DFT results

Q: What does r2SCAN give for a dilute Hg impurity in scandium zirconium nitride (Sc₂Zr₃N₄) (space group P3̄m1)?
A: The mercury heat of solution is 2.14 eV, the solution energy of Hg at the solubility limit is 2.85 eV and the misfit volume of Hg is 1.8 Å^3.

Task: estimate the PBEsol result for a dilute Hg impurity in niobium boride (NbB₃) (space group C2/c).
Answer: mercury heat of solution 4.00 eV, solution energy of Hg at the solubility limit 4.00 eV and misfit volume of Hg 4.9 Å^3